Computed values

Crystal & Space group & Theory & Crystallographic density D$_x$ [g/cm3] & Mean nearest-neighbor separation [Å] & Lattice parameter a [Å] & b-axis length [Å] & Cell parameter along the c axis [Å] & Mean Sc-site bond distance (CN = 4) [Å] \\
\hline
ScAuOSe & Cmme & DFT-r2SCAN & 8.156 & 2.343 & 5.361 & 5.379 & 9.516 & 2.127 \\